Al-site B adjacent to a N interstitial in aluminum nitride (AlN) (lowest-energy configuration for each charge state) was studied in DD-r2SCAN (remark: not checked against measurements), where its defect relaxation volume for q = 0 equals 0.2 Å^3, its rate of change of formation energy with (001) in-plane biaxial tensile strain at charge 0 equals -66 meV/%, its rate of change of the formation energy with uniaxial-stress tensile strain along [100], q = 0, lowest value over orientations equals -74 meV/% and its strain derivative of the defect formation energy for uniaxial stress along [100] (tensile strain positive), charge state 0, maximum over defect orientations equals 78 meV/%. Within ωB97X-D3(BJ), gaseous SbH3⁻ (doublet, anion of: antimony trihydride) (remark: the ion is at best metastable) is found to have a net Hirshfeld charge on the Sb atom of -0.48 e, a minimum Hirshfeld charge on a single H atom of -0.20 e, a maximum Hirshfeld partial charge among the H atoms of -0.12 e, a Sb Hirshfeld spin population of 0.61, a minimum Hirshfeld atomic spin population ρ<sub>s</sub>(H) of 0.02 and a highest Hirshfeld atomic spin density on any H atom of 0.19. A vacancy of O next to interstitial H in wurtzite BeO [P63mc] (in its lowest form at each charge) was studied in HSE06 (remark: not checked against measurements), where its lowest principal value of the elastic dipole tensor for q = -1, E<sub>F</sub> = E<sub>VBM</sub> (positive = expansive) equals 2.3 eV, its elastic dipole P<sub>mid</sub> (intermediate eigenvalue, positive for outward expansion of the crystal), charge -1, E<sub>F</sub> = VBM equals 4.7 eV and its maximum eigenvalue of the elastic dipole tensor P<sub>ij</sub> for q = -1 and E<sub>F</sub> = E<sub>VBM</sub> (positive = expansive) equals 7.7 eV. Within ωB97X-D3(BJ), gaseous CrO3⁻ (doublet, anion of: chromium trioxide) is found to have a ZPE of 0.238 eV.